Simulation summary

With HSE06//r2SCAN+rVV10, we obtain for initially bare tetragonal SrTiO3(001), SrO-ended, after replacing 14.9 O per nm² by S (1.21 nm² slab cell) (remark: a rebuilt layer, which a real surface needn't reach; the slab may be too thin) a vacuum-referenced VBM of the slab's upper half of -5.42 eV and an E_CBM − E_vac for the slab's top half of -3.61 eV.